wurtzite zinc oxide, defect pair of N at the O position and Ag at the Zn position, charge +1, spin 1/2, about Cs symmetry, nucleus: O with 4 Zn at 1.95 to 1.99 Å, 4.78 Å from the atom with the most spin, mean of 2 alike by r²SCAN on HSE06 geometries (remark: this charge is never the stable one; the ground state is unsure) -> quadrupole coupling eQVzz/h of ¹⁷O -0.87 MHz, net spin on the atom (in its Voronoi cell) -0.010 electrons
monoclinic ZrO2 (P21/c), Ni on Zr's site, charge +1, spin 1/2, about C1 symmetry, nucleus: O with 1 Ni at 1.93 Å and 2 Zr at 2.42 to 2.47 Å, with the most spin by r²SCAN on HSE06 geometries (remark: a lower, rearranged state exists) -> quadrupole coupling eQVzz/h of ¹⁷O -11.8 MHz, net spin on the atom (in its Voronoi cell) 0.852 electrons
HfZrO4 (Pc), Ga on Hf's site next to N on O's site, polar orthorhombic phase, Hf and Zr in alternate (001) planes, charge +3, spin 1/2, on the O site with 1 Hf and 2 Zr at a mean 2.11 Å, about C1 symmetry, nucleus: O with 2 Zr at 2.05 to 2.17 Å and 1 Hf at 2.12 Å, 3.92 Å from the atom with the most spin by r²SCAN on HSE06 geometries -> quadrupole coupling eQVzz/h of ¹⁷O 1.98 MHz, net spin on the atom (in its Voronoi cell) 0.006 electrons
hafnium oxide (HfO2) (Pca2_1), defect pair of H in an interstitial position and Sr at the Hf position, charge 0, spin 1/2, about C1 symmetry, nucleus: O with 1 O at 2.06 Å and 4 Hf at 2.18 to 2.32 Å, 2.06 Å from the atom with the most spin by r²SCAN on HSE06 geometries (remark: this charge is never the stable one; the electron may be partly the host's own) -> quadrupole coupling eQVzz/h of ¹⁷O -5.40 MHz, net spin on the atom (in its Voronoi cell) 0.357 electrons
β-gallium oxide, defect pair of Zn at the Ga position and Mg at the Ga position, charge -1, spin 1/2, on the Ga site with 4 O at a mean 1.84 Å and the Ga site with 6 O at a mean 2.00 Å, about C1 symmetry, nucleus: O with 3 Ga at 1.86 to 1.99 Å, 2.53 Å from the atom with the most spin by r²SCAN on HSE06 geometries -> quadrupole coupling eQVzz/h of ¹⁷O 3.04 MHz, net spin on the atom (in its Voronoi cell) 0.149 electrons
α-quartz SiO2 (P3221), Al on Si's site next to Ga on Si's site, charge -1, spin 1/2, about C1 symmetry, nucleus: O with 1 Si at 1.58 Å and 1 Al at 1.71 Å, 2.71 Å from the atom with the most spin by r²SCAN on HSE06 geometries -> quadrupole coupling eQVzz/h of ¹⁷O -3.06 MHz, net spin on the atom (in its Voronoi cell) 0.057 electrons
HfSiO4 (I41/amd), Si on Hf's site next to Si on Hf's site, charge -1, spin 1/2, about C1 symmetry, nucleus: O with 2 Si at 1.66 to 1.67 Å and 1 Hf at 2.31 Å, 1.67 Å from the atom with the most spin by r²SCAN on HSE06 geometries (remark: this charge is never the stable one) -> quadrupole coupling eQVzz/h of ¹⁷O -4.66 MHz, net spin on the atom (in its Voronoi cell) 0.036 electrons
cubic yttrium oxide (Ia-3), Cu at the Y position, charge +2, spin 1, on the Y site with 6 O at a mean 2.28 Å, about C1 symmetry, nucleus: O with 3 Y at 2.30 to 2.36 Å, with the most spin, mean of 2 alike by r²SCAN on HSE06 geometries (remark: a lower, rearranged state exists) -> quadrupole coupling eQVzz/h of ¹⁷O -14.1 MHz, net spin on the atom (in its Voronoi cell) 0.780 electrons